Computed values

When LaYS3 in P21/m is calculated with r²SCAN, the formation energy is -2.5 eV per atom. We ran HSE on neutral tin on the lanthanum site (next to 1 P, 2 Sn and 3 Te) in monoclinic La$_4$SnPTe$_2$ in P2/m, No. 10 (calculated in a cell of 32 atoms) and found that its electronic density of states near the Fermi level (within about 0.4 eV) is 0.254 states/eV per atom. We ran optB88-vdW on a neutral Cu-on-Al antisite in CrCuAl2 in P4/mmm (32-atom cell, from the pure elements) (remark: doubtful: it includes the strain energy of another functional's geometry) and found that its formation enthalpy is 0.7 eV. When the (110) tetragonal ordered Ba$_{0.5}$Sr$_{0.25}$Ca$_{0.25}$ surface in P4mm, No. 99 (16.9 Å thick layer) is calculated with r²SCAN, the average distance from each atom to its closest neighbor is 4.056 Å, the distance between the top and bottom atomic planes of the slab is 14.10 Å and the smallest interatomic separation is 3.939 Å. When the (100) tetragonal Cd$_2$Hg$_2$ZnSe$_5$ surface in I$\bar{4}$m2, No. 119 (6.4 Å thick layer) is calculated with r2SCAN+rVV10, the ionization potential (IP) is 5.5 eV. We ran HSE12 on Mg3Se2Te in Cm and found that its computed E$_{gap}$ is 2.8 eV. When Ru substituting for Au in delta-AuSn in P63/mmc (1 in 16) is calculated with optB88-vdW (remark: doubtful: it includes the strain energy of another functional's geometry), the substitutional energy is 0.7 eV. We ran GGA-PBEsol on the (110) tetragonal AgCu$_3$ surface in P4/mmm, No. 123 (11.4 Å thick layer) and found that its vacuum work function is 4.5 eV.